Calculated properties

r2SCAN on PBEsol geometries run on orthorhombic TiSi in Pnma, no. 62, random distribution of Ti on the Si sublattice, 3.1 per 100 lattice sites, or 6% of the Si sites, begun with parallel moments (remark: this functional tends to overestimate metals' moments; relaxed without spin) finished: mean size of an atom's magnetic moment = 0.04 μB, largest size of an atom's magnetic moment = 0.82 μB
PBEsol run on adsorbate-free Ge(100) with tilted dimers in a p(2×2) arrangement, band of the umbrella of CH3 bonded to C (mixed with the wag of CH2 bonded to C and N; 4 modes per cell) at the reacting site after the step Hf(NEtMe)4 → Hf(NEtMe)3* + NEtMe*, 1.3 nm² cell (remark: another conformer than in r2SCAN+rVV10; the product may have lower forms) finished: harmonic wavenumber (intensity-weighted mean) = 1333 cm-1
r2SCAN+rVV10 run on initially bare Ru(10-10), after adsorbing 8.7 F per nm², 0.92 nm² cell (remark: its electronic state is in doubt; r2SCAN+rVV10's magnetism here may be an artefact) finished: mean Bader charge (added F bonded to 2 Ru) = -0.60 e, mean F-Ru bond length (added F bonded to 2 Ru) = 2.048 Å
HSE06 run on cubic Y₂O₃, Zn substituting for Y (Zn_{Y}), charge +1, spin 1, on the Y site with 6 O at a mean 2.28 Å, about C2 symmetry, nucleus: Y with 6 O at 2.21 to 2.34 Å, 2.34 Å from the atom with the most spin, mean of 2 alike (remark: a lower, rearranged state exists; the isotropic part lacks core polarization) finished: principal ⁸⁹Y hyperfine value (smallest in size) = 2.85 MHz, principal ⁸⁹Y hyperfine value (middle in size) = 2.97 MHz, principal ⁸⁹Y hyperfine value (largest in size) = 3.08 MHz
HSE06 ΔSCF on r2SCAN+rVV10 geometries run on clean m-ZrO₂(-111), surface Zr atom (bonded to 6 O, and to O of the adsorbate; 1.3 Å below the adsorbate-free surface's top heavy atom) beside intact adsorbed AlMe2(OiPr), coverage 0.75 per nm² (remark: its lab check passed, but had no case like this; its calibration, in a metal, may not carry over; less sure for a transition metal in a compound) finished: core-level Zr 3d5/2 binding energy (from the vacuum level of the adsorbate-free surface, calibrated to one measured line) = 186.85 eV
r²SCAN run on amorphous Ni₆₀Nb₄₀ with one added La atom, relaxed from the largest voids, mean over sites (remark: not checked against measurements; a learned potential made the glass) finished: solution energy (against bulk La) = 1.96 eV
binary-encounter-Bethe (BEB) theory on G0W0 levels//ωB97X-D3(BJ) run on gaseous AlF2, name: aluminium difluoride (remark: not checked against measurements) finished: total electron-impact ionization cross section at 70 eV = 4.81 Å², total electron-impact ionization cross section at 100 eV = 4.94 Å², total electron-impact ionization cross section at 200 eV = 4.29 Å², total electron-impact ionization cross section at 500 eV = 2.74 Å², total electron-impact ionization cross section at 1000 eV = 1.72 Å²
optB88-vdW//rev-vdW-DF2 run on the reaction AlHI* → AlH* + I* on Al/Cu-terminated η2-CuAl(001) (axes b < c < a) (remark: the same calculation in rev-vdW-DF2 missed its lab check) finished: activation barrier from the adsorbed reactant = 0.25 eV